Ge7Si5 [No. 1], Bi atom occupying a Ge lattice site (Bi_Ge) (next to 3 Ge and 1 Si), 1 in 21; PBE+rVV10L (remark: doubtful: it includes the strain energy of another functional's geometry); ΔE_sub: 1.4 eV
HfTiSi3Ge [Cm], Mo substituting for Ti (site 1 of 2), 1 in 4; WC (remark: doubtful: it includes the strain energy of another functional's geometry); ΔE_sub: 1.6 eV
B2PN [No. 115], C atom occupying a P lattice site (C_P), 1 in 8; MACE-MPA-0 (machine-learned potential); ΔE_sub: -0.1 eV
fcc La, substitutional Li impurity (Li_La), 1 in 27; PET-OMAD-S (machine-learned potential); ΔE_sub: -0.2 eV
magnesium zinc oxide (Mg2Zn5O7) [No. 160], Al atom occupying a Zn lattice site (Al_Zn) (site 5 of 5), 1 in 15; GGA-PBE; ΔE_sub: -2.7 eV
PdTeSe [No. 156], Br atom occupying a Se lattice site (Br_Se), 1 in 9; PET-OMAD-S (machine-learned potential); ΔE_sub: 0.0 eV
sodium silver oxide (Na3AgO) [No. 166], Cu atom occupying an Ag lattice site (Cu_Ag), 1 in 7; GGA-PBE (remark: doubtful: it includes the strain energy of another functional's geometry); ΔE_sub: 0.9 eV
hafnium tantalum carbide (HfTa4C5) [No. 166], Nb atom occupying a Hf lattice site (Nb_Hf), 1 in 4; r²SCAN; ΔE_sub: 1.0 eV
ruthenium boride (RuB2) [No. 59], Co atom occupying a Ru lattice site (Co_Ru), 1 in 16; optB88-vdW (remark: doubtful: it includes the strain energy of another functional's geometry); ΔE_sub: 0.7 eV
ordered Si0.5Ge0.5 [No. 156], In atom occupying a Si lattice site (In_Si), 1 in 18; r²SCAN (remark: doubtful); ΔE_sub: 0.8 eV
ordered Hg0.5Cd0.5S0.5Te0.5 [No. 115], As atom occupying a S lattice site (As_S), 1 in 8; revPBE+D3(BJ) (remark: doubtful: it includes the strain energy of another functional's geometry); ΔE_sub: 1.7 eV
ordered Mg0.8Zn0.2O [No. 166], F atom occupying an O lattice site (F_O) (site 3 of 3), 1 in 20; r²SCAN (remark: doubtful: it includes the strain energy of another functional's geometry); ΔE_sub: 1.7 eV
Zr3O [R-3c], N substituting for O, 1 in 8; MACE-MPA-0 (machine-learned potential); ΔE_sub: 2.2 eV
tantalum tungsten sulfide (TaWS4), La atom occupying a Ta lattice site (La_Ta) in a sheet, 1 in 6; GGA-PBE (remark: doubtful: it includes the strain energy of another functional's geometry); ΔE_sub: 1.7 eV
intermetallic Y2PtZn [No. 123], In atom occupying a Zn lattice site (In_Zn), 1 in 8; r²SCAN; ΔE_sub: -0.3 eV
Sb2STe2 [P3m1], P substituting for S (site 2 of 3), 1 in 9; PBEsol+D3 (remark: doubtful: it includes the strain energy of another functional's geometry); ΔE_sub: 1.0 eV
δ-MoN [P63mc], Sn substituting for Mo (site 2 of 2), 1 in 16; PET-OMat-S (machine-learned potential); ΔE_sub: 4.5 eV
Ga4AlB3N8 [No. 25], Si atom occupying a Ga lattice site (Si_Ga) (site 2 of 3), 1 in 8; GGA-PBE; ΔE_sub: 0.2 eV
Y2PdNiBi2 [R3m], Au substituting for Ni, 1 in 4; GGA-PBEsol; ΔE_sub: 0.1 eV
intermetallic Li2IrGa [No. 216], Si atom occupying a Ga lattice site (Si_Ga), 1 in 8; GGA-PBEsol; ΔE_sub: -0.7 eV
intermetallic AuZnGa [No. 157], In atom occupying an Au lattice site (In_Au) (next to 6 Ga and 3 Zn), 1 in 9; r²SCAN; ΔE_sub: 1.4 eV
Sb2SeTe2 [No. 160], Mg atom occupying a Sb lattice site (Mg_Sb) (next to 3 Se and 3 Te), 1 in 14; PBE+D3(BJ) (remark: doubtful); ΔE_sub: -1.4 eV
ordered PtGe0.25Si0.75 [No. 6], Cu atom occupying a Pt lattice site (Cu_Pt) (site 3 of 4), 1 in 16; r2SCAN+rVV10 (remark: doubtful: it includes the strain energy of another functional's geometry); ΔE_sub: 1.3 eV
Hf5NbCN5 [P3m1], V substituting for Hf (site 4 of 5), 1 in 15; GGA-PBE; ΔE_sub: 1.5 eV
LaTiNO2 [I212121], Zr substituting for La, 1 in 6; GGA-PBEsol; ΔE_sub: 1.6 eV
hafnium tin oxide (HfSn3O8) [No. 47], Zr atom occupying a Sn lattice site (Zr_Sn) (site 2 of 3), 1 in 6; GGA-PBE (remark: doubtful: it includes the strain energy of another functional's geometry); ΔE_sub: -5.5 eV
Ge2TeSe [R3m], I substituting for Te (site 2 of 2), 1 in 8; PET-OMat-S (machine-learned potential); ΔE_sub: 0.3 eV
beta-Si3N4, S atom occupying a N lattice site (S_N) (site 2 of 2), 1 in 16; SevenNet-l3i5+D3(BJ) (machine-learned potential); ΔE_sub: 3.2 eV
Ta2O5 [Cmmm], W substituting for Ta, 1 in 8; GGA-PBEsol (remark: doubtful: it includes the strain energy of another functional's geometry); ΔE_sub: 3.2 eV
ordered Ge1.5Si1.5N4 [No. 5], Al atom occupying a Ge lattice site (Al_Ge) (site 1 of 2), 1 in 6; GGA-PBEsol; ΔE_sub: -1.2 eV
InB2AlP4 [Amm2], Sn substituting for Al (site 1 of 2), 1 in 4; GGA-PBEsol; ΔE_sub: 2.0 eV
ordered Si0.5Ge0.25Sn0.25 [No. 156], Al atom occupying a Si lattice site (Al_Si) (next to 1 Si and 3 Sn), 1 in 18; LDA (remark: doubtful: it includes the strain energy of another functional's geometry); ΔE_sub: 0.4 eV